DFT results

Q: What does PBE0@PBE give for the (11-20) surface of CaCN2 (R-3m) (3.7 Å film)?
A: The computed minimum vertical band gap is 5.301 eV.

Q: What does DFT-PBEsol give for a thin film exposing the (100) face of FeAs₂ (about 10 Å thick, with P for the outermost As)?
A: The mean NN distance is 2.239 Å, the thickness d from the bottommost to the topmost atom is 9.434 Å and the distance from a substituted site to the nearest host atom in the film is 2.091 Å.

Task: estimate the DFT-PBE result for an Ag-on-Ni substitution in MnP-type NiSi (1 in 16).
Answer: density of states within about 0.4 eV of the Fermi energy 0.309 states/eV per atom

Task: estimate the WC result for Cu₄NaS₄ (P3̄m1).
Answer: density of states within about 0.4 eV of the Fermi energy 0.256 states/eV per atom

Task: estimate the MACE-MPA-0 (machine-learned potential) result for the neutral O vacancy (next to 2 Sn) in SnZrBa₂O₆ (P4/mmm) (30-atom cell, from the pure elements).
Answer: energy of formation 4.0 eV

Q: What does SevenNet-l3i5 (machine-learned potential) give for the neutral O vacancy (site 3 of 3) in Sn₃HfO₈ (C2/m) (36-atom cell, from the pure elements)?
A: The energy of formation is 4.4 eV.

Task: estimate the DFT (LDA) result for an atomically thin sheet of Bi₃SbTe₆ (Pm) (2 layers).
Answer: EA 4.7 eV

Task: estimate the PBE+D3(BJ) result for the (010) facet of ZnMg₂O₃ (Immm) (8.6 Å film).
Answer: IP 5.1 eV

Task: estimate the DFT-HSE06 result for SiO2 (P6322).
Answer: computed maximum bandgap in the neighbourhood of the Fermi energy 7.280 eV and computed ε(lowest unoccupied) − ε(highest occupied) 7.280 eV
As measured, SiO2 (amorphous, fused silica) has a band gap of 8.9 eV.

Q: What does DFT (LDA) give for the (100) facet of Ni₃Fe₂ (C2/m) (3.5 Å film)?
A: The density of states within about 0.2 eV of the Fermi energy is 1.337 states/eV per atom, the spin polarization near the Fermi level is -61.75 % and the maximum spin magnetic moment on a single atom is 2.666 Bohr magnetons.

Q: What does DFT-r2SCAN give for an In-on-Mg substitution in Hf₂MgCaP₄ (P4/mmm) (1 in 8) (remark: doubtful)?
A: The ΔE_sub is 1.1 eV.

Task: estimate the DFT-PBE result for Ni₂Cl₃Br (C2/m).
Answer: net magnetic moment μ 0.7 μB per atom